overlayer of CHC on Al-terminated Al3Ti(110), A = 1.4 nm²; rev-vdW-DF2 (remark: the surface itself rearranges; lies above a mixture of thinner and denser layers in rev-vdW-DF2); surface work function at 2.9 adsorbates/nm²: 4.07 eV
initially bare Al(111), after adsorbing 7.3 Cl per nm², 0.83 nm² cell; r²SCAN+rVV10 (remark: a rebuilt layer, which a real surface needn't reach; this method missed its lab check on level shifts); E_vac − EF: 5.28 eV; ΔWF vs. unmodified surface: 1.10 eV
clean (100) surface of TiN, cell area 0.71 nm²; rev-vdW-DF2//r²SCAN+rVV10; E_vac − EF: 3.19 eV
pseudomorphic Ru on bare MgO(100), 3 monolayers; r²SCAN+rVV10; E_vac − EF: 4.44 eV; shortest distance between the first layer and substrate O atoms: 2.15 Å; average Bader charge of the first-layer atoms: -0.19 e; unsigned Hirshfeld spin moment per atom in the outermost layer: 1.27 μ_B; first moment of the top layer's d-projected DOS relative to EF: -1.24 eV
an adlayer of atomic Si on Si-terminated TaSi2(10-12), 1.53 nm² cell; rev-vdW-DF2 (remark: the surface itself rearranges; at best metastable in rev-vdW-DF2); surface work function at 15.7 adsorbates/nm²: 4.69 eV; mean atoms-in-molecules (Bader) net charge per adsorbate at 15.7 per square nanometre: -0.04 e
bare C54-TiSi2(001), full inhibitor layer of trimethoxy(propyl)silane (bound by Si(nPr)(OMe)3 → SiC5H13O2* + CH3O*), 1.57 nm² cell, 1.3 molecules per nm²; r²SCAN+rVV10 (remark: sensitive to the site; the slab has a lower form); work function φ: 2.71 eV
H-covered Cu(100) at a coverage of 15.8 H atoms/nm², starting from the clean surface, cell area 1.01 nm²; r²SCAN+rVV10 (remark: a rebuilt layer, which a real surface needn't reach; this method missed its lab check on level shifts); E_vac − EF: 4.77 eV; ΔWF vs. unmodified surface: 0.18 eV
Mo lattice-matched in-plane to an Au(111) substrate, film thickness 1 ML; r²SCAN+rVV10; E_vac − EF: 5.46 eV; shortest distance between the first layer and substrate Au atoms: 2.79 Å; average Bader charge of the first-layer atoms: 0.31 e; unsigned Hirshfeld spin moment per atom in the outermost layer: 0.00 μ_B; first moment of the top layer's d-projected DOS relative to EF: -0.12 eV
RuAl in Pm-3m, isolated [111] nanowire with a diameter of 0.81 nm, made, Al10Ru10 per period, 20 atoms in total; RPBE on rescaled r²SCAN geometries (remark: this method missed its lab check on elements' work functions); electron work function: 4.30 eV
CH2CHCH2 adlayer on the Si-terminated PtSi(011) surface (axes b < a < c), A = 1.58 nm²; rev-vdW-DF2; surface work function at 6.3 adsorbates/nm²: 4.21 eV; mean atoms-in-molecules (Bader) net charge per adsorbate at 6.3 per square nanometre: -0.52 e
CH3 adsorbed on Ru/Si-terminated CsCl-type RuSi(110), A = 0.97 nm²; rev-vdW-DF2 (remark: the surface itself rearranges; a forced packing, past saturation); surface work function at 11.3 adsorbates/nm²: 4.22 eV; mean atoms-in-molecules (Bader) net charge per adsorbate at 11.3 per square nanometre: -0.51 e; surface work function at 12.3 adsorbates/nm²: 4.28 eV; mean atoms-in-molecules (Bader) net charge per adsorbate at 12.3 per square nanometre: -0.51 e
cyclopentadienyl on HfN(100) with mixed Hf–N termination, A = 1.54 nm²; rev-vdW-DF2 (remark: the program warned about an electronic state); surface work function at 3.2 adsorbates/nm²: 3.84 eV; mean atoms-in-molecules (Bader) net charge per adsorbate at 3.2 per square nanometre: -0.64 e; surface work function at 3.9 adsorbates/nm²: 4.11 eV; mean atoms-in-molecules (Bader) net charge per adsorbate at 3.9 per square nanometre: -0.62 e; surface work function at 4.5 adsorbates/nm²: 4.33 eV; mean atoms-in-molecules (Bader) net charge per adsorbate at 4.5 per square nanometre: -0.61 e
Al adatom overlayer on Ir(111), A = 1.03 nm²; rev-vdW-DF2; surface work function at 1.0 adsorbates/nm²: 5.18 eV; mean atoms-in-molecules (Bader) net charge per adsorbate at 1.0 per square nanometre: 1.35 e; surface work function at 3.9 adsorbates/nm²: 4.85 eV; mean atoms-in-molecules (Bader) net charge per adsorbate at 3.9 per square nanometre: 1.16 e; surface work function at 5.8 adsorbates/nm²: 4.51 eV; mean atoms-in-molecules (Bader) net charge per adsorbate at 5.8 per square nanometre: 1.17 e
pseudomorphic Al on a WSe2 monolayer, 3 ML film; r²SCAN+rVV10; E_vac − EF: 4.63 eV; shortest distance between the first layer and substrate Se atoms: 2.99 Å; average Bader charge of the first-layer atoms: 0.07 e; unsigned Hirshfeld spin moment per atom in the outermost layer: 0.00 μ_B
an adlayer of SiCl on Si-terminated IrSi(011) (axes b < a < c), 1.57 nm² cell; rev-vdW-DF2; surface work function at 5.1 adsorbates/nm²: 5.19 eV; mean atoms-in-molecules (Bader) net charge per adsorbate at 5.1 per square nanometre: 0.52 e; surface work function at 5.7 adsorbates/nm²: 5.21 eV; mean atoms-in-molecules (Bader) net charge per adsorbate at 5.7 per square nanometre: 0.42 e; surface work function at 6.4 adsorbates/nm²: 5.32 eV; mean atoms-in-molecules (Bader) net charge per adsorbate at 6.4 per square nanometre: 0.38 e
Rh in Fm-3m, isolated [111] nanowire with a diameter of 0.8 nm, made, 24-atom repeat unit; r2SCAN (remark: this method missed its lab check on elements' work functions; magnetic here, unlike the bulk, perhaps spuriously); electron work function: 4.32 eV
pseudomorphic Co on Zn(0001), 3 monolayers; r²SCAN+rVV10; E_vac − EF: 4.85 eV; shortest distance between the first layer and substrate Zn atoms: 2.57 Å; average Bader charge of the first-layer atoms: -0.02 e; unsigned Hirshfeld spin moment per atom in the outermost layer: 1.91 μ_B; first moment of the top layer's d-projected DOS relative to EF: -1.73 eV
clean W(110), cell area 0.85 nm²; r²SCAN+rVV10; E_vac − EF: 4.93 eV
Co in P6_3/mmc, isolated [0001] nanowire with a diameter of 0.45 nm, made, 6-atom repeat unit; RPBE on rescaled PBEsol geometries (remark: this method missed its lab check on elements' work functions); electron work function: 4.04 eV
Ti lattice-matched in-plane to an Au(100) substrate, 3 ML film; r²SCAN+rVV10; E_vac − EF: 4.11 eV; shortest distance between the first layer and substrate Au atoms: 2.80 Å; average Bader charge of the first-layer atoms: 0.53 e; unsigned Hirshfeld spin moment per atom in the outermost layer: 1.09 μ_B; first moment of the top layer's d-projected DOS relative to EF: 1.20 eV
NiAl in Pm-3m, isolated 1.21 nm thick (110) slab, slab of 6 atomic layers, ordered Cl adlayer (8.6 atoms/nm²) on the top surface; RPBE on rescaled r²SCAN geometries (remark: this method missed its lab check on elements' work functions); work function Φ averaged over both faces: 4.64 eV
cyclopentadienyl on CoSi(100) with mixed Co–Si termination, A = 1.17 nm²; rev-vdW-DF2; surface work function at 0.9 adsorbates/nm²: 4.48 eV; mean atoms-in-molecules (Bader) net charge per adsorbate at 0.9 per square nanometre: -0.57 e; surface work function at 1.7 adsorbates/nm²: 4.34 eV; mean atoms-in-molecules (Bader) net charge per adsorbate at 1.7 per square nanometre: -0.61 e; surface work function at 2.6 adsorbates/nm²: 4.24 eV; mean atoms-in-molecules (Bader) net charge per adsorbate at 2.6 per square nanometre: -0.66 e
Co adatom on free-standing graphene with a 21.8° tilt grain boundary of pentagon-heptagon pairs, adatom at its adsorption site, supercell with 96 sheet atoms; r²SCAN+rVV10; work function of the face carrying the atom: 4.16 eV
an adlayer of NH3 on Si-terminated CoSi2(111), 1.12 nm² cell; rev-vdW-DF2 (remark: at best metastable in rev-vdW-DF2); surface work function at 5.4 adsorbates/nm²: 2.08 eV; mean atoms-in-molecules (Bader) net charge per adsorbate at 5.4 per square nanometre: -0.10 e